Calculated properties

[PBEsol on HSE06 geometries] monoclinic ZrO2, substitutional N on the O site complexed with substitutional Nb on the Zr site, charge +1, spin 1/2, on the O site with 3 Zr at a mean 2.09 Å, about C1 symmetry, nucleus: Zr with 6 O at 2.06 to 2.25 Å and 1 N at 2.19 Å, 2.19 Å from the atom with the most spin (remark: hardly checked against measurements for such a metal; this charge is never the stable one; the isotropic part is numerically unsure by about 3 MHz; the isotropic part lacks core polarization): a_iso(⁹¹Zr) = 9.26 MHz
[PBEsol on HSE06 geometries] HfZrO4 [Pc], substitutional Ta on the Hf site complexed with an interstitial H atom, polar orthorhombic phase, Hf and Zr in alternate (001) planes, charge +1, spin 1/2, about C1 symmetry, nucleus: Zr with 7 O at 2.04 to 2.25 Å, 3.46 Å from the atom with the most spin (remark: hardly checked against measurements for such a metal; this charge is never the stable one; the isotropic part is numerically unsure by about 3 MHz; the isotropic part lacks core polarization): a_iso(⁹¹Zr) = -11.5 MHz
[r2SCAN on HSE06 geometries] ZrSiO4 [I4_1/amd], substitutional Al on the Si site, charge +1, spin 1, about C2 symmetry, nucleus: Zr with 8 O at 2.06 to 2.30 Å, 2.22 Å from the atom with the most spin, mean of 2 alike (remark: a lower, rearranged state exists; the isotropic part is numerically unsure by about 3 MHz; the isotropic part lacks core polarization; in a test radical the isotropic part was over 25% off the all-electron value): a_iso(⁹¹Zr) = 3.74 MHz